Computed values

r2SCAN meta-GGA predicts that the neutral Cu self-interstitial (Cu_i) in YCuAs2 in C2/m, No. 12 (32-site supercell) has a maximum host-atom displacement of 0.173 Å. r2SCAN meta-GGA predicts that the neutral H interstitial (H_i) in TiTaMo2 in P4mm, No. 99 (32-site supercell) has a maximum host-atom displacement of 0.068 Å. HSE06 hybrid DFT gives the neutral B self-interstitial (B_i) in Mg3BN3 in P6_3/m, No. 176 (28-site supercell) a maximum host-atom displacement of 0.741 Å. HSE06 hybrid DFT predicts that the neutral O interstitial (O_i) in K2Cd2STe2 in C2/m, No. 12 (28-site supercell) has a maximum host-atom displacement of 1.434 Å. r2SCAN meta-GGA gives a neutral S interstitial in MgY2S4 in Cmc21 (42-atom cell) a maximum host-atom displacement of 0.575 Å. r2SCAN meta-GGA predicts that the neutral O self-interstitial (O_i) in Zr2TiGeO8 in Imm2, No. 44 (36-site supercell) has a maximum host-atom displacement of 0.545 Å. DFT (PBEsol) predicts that a neutral B interstitial in MgYSc2Cu4 in R-3m (32-atom cell) has a maximum host-atom displacement of 0.601 Å. r2SCAN+D3(BJ) predicts that a neutral Se interstitial in Ga8TeSe5S2 in P3m1 (48-atom cell) has a maximum host-atom displacement of 1.712 Å. r2SCAN meta-GGA predicts that the neutral H self-interstitial (H_i) in Cs3H2Br in P-3m1, No. 164 (24-site supercell) has a maximum host-atom displacement of 2.047 Å. r2SCAN meta-GGA predicts that a neutral O interstitial in Zr2O in P-31m (27-atom cell) has a maximum host-atom displacement of 0.054 Å. HSE06 hybrid DFT predicts that the neutral Ca self-interstitial (Ca_i) in Ca2H3Br in P-3m1, No. 164 (54-site supercell) has a maximum host-atom displacement of 0.818 Å. r2SCAN meta-GGA predicts that the neutral Cu interstitial (Cu_i) in Ca6FeN5 in P6_3/mcm, No. 193 (24-site supercell) has a maximum host-atom displacement of 0.082 Å. r2SCAN meta-GGA predicts that a neutral Al interstitial in VAl12 in Im-3 (52-atom cell) has a maximum host-atom displacement of 0.440 Å. r2SCAN meta-GGA gives a neutral vacancy on the F sublattice (v_F) in SrVZnF6 in P312, No. 149 (27-site supercell) a maximum host-atom displacement of 1.001 Å. r2SCAN meta-GGA gives a neutral Ta vacancy (site 4 of 5) in Ta7Mo in Pmmm (32-atom cell) a maximum host-atom displacement of 0.158 Å. r2SCAN meta-GGA predicts that the neutral K self-interstitial (K_i) in RbK2LaBr6 in R3, No. 146 (40-site supercell) has a maximum host-atom displacement of 0.653 Å.